Task: estimate the r2SCAN result for thallium bismuth sulfide (TlBiS2) (space group No. 160).
Answer: m*e along the lightest axis 0.20 m_e, m*e along the heaviest axis 0.25 m_e, m*_DOS,e 0.20 m_e, interband spacing to the next-higher band at the electron band edge 1.61 eV, smallest vertical gap to the next band up among states near the conduction band edge 1.52 eV and smallest principal effective mass of holes 0.26 m_e